YCo2Ge (space group Cmcm); r2SCAN meta-GGA (remark: doubtful); formation energy per atom: -0.41 eV atom⁻¹